Simulation summary

Formula	Symmetry	Case	Method	Result
rhombohedral YOF	R-3m	(0001) surface, 6.3 Å film	DFT-PBE	E_vac − E_VBM 6.1 eV
HfTiNbN3	Imm2	(010) face, 8.7 Å slab	DFT-PBEsol	mean NN distance 2.120 angstrom; slab thickness d between the centres of the outermost atoms 6.771 angstrom; minimum nearest-neighbour distance 2.069 angstrom
ordered Hf0.5Zr0.5C	P4/mmm	O_C (next to 2 Hf and 4 Zr), dopant: O, 25%	revTPSS	density of states within about 0.4 eV of the Fermi energy 0.223 states/eV per atom
SrCu2Sb2	P4/nmm	(100) face, 9.0 Å slab	MACE-MPA-0 (machine-learned potential)	γ_surf 0.5 J/m²
delafossite CuInO2	R-3m	(11-20) surface, 5.0 Å film	DFT-PBEsol	γ_surf 1.0 J/m²
NiSi	-	(001)-oriented film, ~11 Å thick	DFT-PBEsol	density of states within about 0.2 eV of the Fermi energy 0.376 states/eV per atom
GeS	-	2D form	DFT-PBEsol	E_vac − E_CBM 3.3 eV
Ta2Mo2CN3	P3m1	-	PET-OMAD-S (machine-learned potential)	formation enthalpy -0.7 eV atom⁻¹